PET-OMat-S (machine-learned potential) predicts that trigonal RuCoRh [P3m1, trigonal] (remark: doubtful: the cell and its end members may not have kept one structure) has an E_mix (ref. RuCo2 and RuRh2, both P-3m1) of 26.69 meV per atom.